DFT results

Compound	Method	Remark	Em of the P–vacancy complex on Ru sites, ∥ [1-100] [eV]	Em of the P–vacancy complex on Ru sites, ∥ [11-2-3] [eV]	Phosphorus interstitial or interstitialcy migration barrier in the [1-100] direction [eV]	Phosphorus interstitial or interstitialcy migration barrier in the [11-2-3] direction [eV]
diffusion of P along the (11-22)[1-100] symmetric tilt GB in hcp Ru	DFT (PBEsol)	the same calculation in r2SCAN missed its lab check	2.00	1.81	3.04	2.47